DFT results

r²SCAN molecular dynamics predicts that the recoil ejection of TiF4 from the surface of bare TiN(100) modified by 3:1 F-for-N replacement (2.8/nm²) (outward-normal kick to the whole TiF4 group incl. shared ligands, 1 Ti-N and 4 F-Ti bonds to the surface, Ti 0.20 Å below the highest atom, 0.71 nm² cell, 0 K) (remark: not checked against measurements) has an outward kinetic energy left to the TiF4 once it has escaped (estimated after a recoil of 9.062 eV) of 1.70 eV, an outward kinetic energy left to the TiF4 once it has escaped (estimated after a recoil of 9.411 eV) of 1.59 eV, an outward kinetic energy left to the TiF4 once it has escaped (estimated after a recoil of 10.15 eV) of 2.79 eV and an outward kinetic energy left to the TiF4 once it has escaped (estimated after a recoil of 11.8 eV) of 4.38 eV.